Calculated properties

formula; case; functional; remark; ⟨φ⟩_5 − ⟨φ⟩_4 (layer averages of the electrostatic potential at the atoms, numbered from the lowest layer) [mV]; interlayer charge transfer (electrons moving from layer 4 up to layer 5) [×10¹² cm⁻²]; ⟨φ⟩_6 − ⟨φ⟩_5 (layer averages of the electrostatic potential at the atoms, numbered from the lowest layer) [mV]; interlayer charge transfer (electrons moving from layer 5 up to layer 6) [×10¹² cm⁻²]
a 6-layer stack of MoS2 in AbA BcB CaC BcB CaC AbA stacking; sites lettered from the bottom, anions in capitals; r2SCAN+rVV10; not checked against measurements; -55.6; 1.78; -62.4; 1.82